First-principles data

trigonal Si1 Zr2 [No. 157], substitutional Sn impurity at the Si site (Sn_Si) (site 1 of 2), substituted fraction x = 1/9 by r²SCAN → density of electronic states g(E) within roughly 0.4 eV on either side of the Fermi level 0.712 states/eV per atom
SrRh2SiGe [I4mm], neutral Rh vacancy, 25-atom cell by HSE → density of electronic states g(E) within roughly 0.4 eV on either side of the Fermi level 0.254 states/eV per atom
hexagonal Cu4 In1 Mn1 [No. 186], neutral In-on-Cu antisite (In_Cu) (site 2 of 2), supercell size: 36 atoms by r²SCAN → density of electronic states g(E) within roughly 0.4 eV on either side of the Fermi level 0.258 states/eV per atom, spin polarisation of the electronic states near the Fermi level 9.22 %, total spin moment per cell 26.71 μ_B, maximum atom-resolved spin moment 4.298 μ_B
rhombohedral La3 Ru2 [No. 167], neutral vacant La site (Va_La), supercell size: 30 atoms by GGA-PBEsol → density of electronic states g(E) within roughly 0.4 eV on either side of the Fermi level 0.768 states/eV per atom
tetragonal Ru1 Sn2 [No. 140], substitutional Pt impurity at the Ru site (Pt_Ru), substituted fraction x = 1/8 by r²SCAN → density of electronic states g(E) within roughly 0.4 eV on either side of the Fermi level 0.534 states/eV per atom
hexagonal Ge2 Ni3 Si1 Ti3 [No. 189] by r2SCAN-L → density of electronic states g(E) within roughly 0.4 eV on either side of the Fermi level 0.713 states/eV per atom
tetragonal Ag1 Ga4 Y2 Zn3 [No. 115] by r2SCAN+D3(BJ) → density of electronic states g(E) within roughly 0.4 eV on either side of the Fermi level 0.318 states/eV per atom
triclinic C1 Ge6 Si1 [No. 1], neutral vacant Ge site (Va_Ge) (site 1 of 6), supercell size: 32 atoms by GGA-PBEsol → density of electronic states g(E) within roughly 0.4 eV on either side of the Fermi level 0.217 states/eV per atom
tetragonal Co1 Fe2 Ga1 [No. 123], substitutional Pd impurity at the Co site (Pd_Co), substituted fraction x = 1/8 by GGA-PBEsol → density of electronic states g(E) within roughly 0.4 eV on either side of the Fermi level 0.790 states/eV per atom, spin polarisation of the electronic states near the Fermi level -57.69 %, total spin moment per cell 47.45 μ_B, maximum atom-resolved spin moment 2.487 μ_B
trigonal N3 Nb2 Ta1 [No. 164] by HSE → density of electronic states g(E) within roughly 0.4 eV on either side of the Fermi level 0.141 states/eV per atom
trigonal Co2 Mo2 Ru3 [No. 156] by optB86b-vdW (remark: doubtful) → density of electronic states g(E) within roughly 0.4 eV on either side of the Fermi level 1.082 states/eV per atom, spin polarisation of the electronic states near the Fermi level -8.00 %, maximum atom-resolved spin moment 1.575 μ_B
famatinite Cu3SbS4, substitutional vanadium impurity at the Sb site, substituted fraction x = 1/4 by r2SCAN+rVV10 (remark: doubtful: the average over energy may be far from the value at the Fermi level itself, and can even change the other way) → density of electronic states g(E) within roughly 0.4 eV on either side of the Fermi level 0.267 states/eV per atom